Simulation summary

[PET-OMat-S (machine-learned potential)] Pt2PdAl (space group P4/mbm), neutral Pt(Pd) defect, vs. pure elements, 32 atoms/cell: defect formation enthalpy ΔHf = -0.01 eV
[r²SCAN+rVV10] BeCdGe2As4 (space group I-4), neutral Ge-on-As antisite, 32-atom cell, from the pure elements (remark: doubtful: it includes the strain energy of another functional's geometry): defect formation enthalpy ΔHf = 1.04 eV
[DFT (PBEsol)] Mg3ZnO4 (space group Imm2), neutral Mg-on-Zn antisite, 32-atom cell, from the pure elements: defect formation enthalpy ΔHf = -2.56 eV
[DFT (r2SCAN)] HfGe2Si3N8 (space group C2/m), neutral Ge(Si) defect (4-fold site), vs. pure elements, 56 atoms/cell: defect formation enthalpy ΔHf = 1.96 eV
[DFT (r2SCAN)] La2NiGa10 (space group I4/mmm), neutral V(Ga) defect (site 1 of 4), vs. pure elements, 26 atoms/cell: defect formation enthalpy ΔHf = 0.54 eV
[DFT (PBEsol)] Ba2Pd3In (space group R-3m), neutral N interstitial, 24-atom cell, from the pure elements: defect formation enthalpy ΔHf = 0.82 eV
[PET-OMAD-S (machine-learned potential)] Sc4BiSe3 (space group Pmmm), neutral Sc(Bi) defect, vs. pure elements, 32 atoms/cell: defect formation enthalpy ΔHf = 2.99 eV
[r²SCAN+D3(BJ)] Y6Se2S3 (space group P-1), neutral V(Y) defect (next to 3 S and 3 Se), vs. pure elements, 33 atoms/cell: defect formation enthalpy ΔHf = 1.63 eV
[HSE06+D3(BJ)] Ga2Se3 (digallium triselenide) (space group C2/m), neutral V(Se) defect (site 1 of 3), Ga-rich environment, 30 atoms per supercell (remark: doubtful: it includes the strain energy of another functional's geometry): defect formation enthalpy ΔHf = 1.73 eV
[PET-MAD-S 1.6 (machine-learned potential)] In3Ga3P2As4 (space group P1), neutral V(As) defect (site 3 of 4), vs. pure elements, 24 atoms/cell: defect formation enthalpy ΔHf = 2.17 eV
[MACE-MPA-0+D3(BJ) (machine-learned potential)] GaAl3As2Sb2 (space group P-4m2), neutral Ga(i) defect, vs. pure elements, 32 atoms/cell: defect formation enthalpy ΔHf = 1.34 eV
[vdW-DF2] HfZrPd2Cu2Al2 (space group P-4m2), neutral V(Hf) defect, vs. pure elements, 32 atoms/cell (remark: doubtful: it includes the strain energy of another functional's geometry): defect formation enthalpy ΔHf = 0.56 eV
[MS-B86bl] ordered GaAs0.375Sb0.625 (space group P1), neutral V(Ga) defect (site 6 of 8), vs. pure elements, 32 atoms/cell (remark: doubtful: it includes the strain energy of another functional's geometry): defect formation enthalpy ΔHf = 2.33 eV
[hybrid DFT (HSE06)] W2MoVTe8 (space group P3m1), neutral v(Te) defect (site 2 of 8), vs. pure elements, 36 atoms/cell (remark: doubtful: it includes the strain energy of another functional's geometry): defect formation enthalpy ΔHf = -0.38 eV
[r²SCAN+D3(BJ)-ATM] ordered Cd0.125Zn0.875O (space group Pmm2), neutral V(O) defect (site 2 of 5), vs. pure elements, 32 atoms/cell: defect formation enthalpy ΔHf = 4.19 eV
[MACE-MPA-0 (machine-learned potential)] ScZnIn (space group P63mc), neutral Sc vacancy, 36-atom cell, from the pure elements: defect formation enthalpy ΔHf = 1.91 eV
[hybrid DFT (HSE06)] Ni4AuZn3 (space group Pmma), neutral Ni(Zn) defect (site 3 of 3), vs. pure elements, 32 atoms/cell (remark: doubtful: it includes the strain energy of another functional's geometry): defect formation enthalpy ΔHf = 1.05 eV
[PBEsol+D3(BJ)] MgZn2S3 (space group I-4m2), neutral Cu(i) defect, vs. pure elements, 30 atoms/cell (remark: doubtful: it includes the strain energy of another functional's geometry): defect formation enthalpy ΔHf = 2.60 eV
[hybrid DFT (HSE06)] TiNb15 (space group Pm-3m), neutral V(Nb) defect (site 2 of 4), Nb-rich environment, 32 atoms per supercell (remark: doubtful: it includes the strain energy of another functional's geometry): defect formation enthalpy ΔHf = 2.71 eV
[DFT (r2SCAN)] SbTe5 (space group P2/m), neutral V(Te) defect (next to 6 Te), Sb-rich environment, 48 atoms per supercell: defect formation enthalpy ΔHf = 0.68 eV
[hybrid DFT (HSE06)] BaLaRu2Ge2 (space group P4mm), neutral Ru-on-Ge antisite (site 1 of 2), 24-atom cell, from the pure elements (remark: doubtful: it includes the strain energy of another functional's geometry): defect formation enthalpy ΔHf = 3.04 eV
[DFT (r2SCAN)] W2MoN3 (space group C2), neutral W(Mo) defect, vs. pure elements, 36 atoms/cell: defect formation enthalpy ΔHf = 0.58 eV
[r²SCAN+D3(BJ)] HfZr3O8 (space group C222), neutral Zr vacancy (site 1 of 2), 36-atom cell, from the pure elements (remark: doubtful: it includes the strain energy of another functional's geometry): defect formation enthalpy ΔHf = 18.73 eV
[r²SCAN+SOC] Ta3WTi2C6 (space group P-1), neutral V(Ti) defect, vs. pure elements, 24 atoms/cell (remark: doubtful: it includes the strain energy of another functional's geometry): defect formation enthalpy ΔHf = 5.70 eV